Formula & Case & Functional & Remark & Absolute energy of the slab's highest occupied level (vs. vacuum) [eV] & Conduction band minimum of the slab relative to vacuum [eV] \\
\hline
Si(100)-(2×1):H with one H per dimer atom & inhibitor layer of butanal (bound by butanal + H* → C4H9O*), supercell area 1.18 nm², surface density 0.8 molecules per nm² & r²SCAN+rVV10 & this layer may not form & -5.07 & -3.43 \\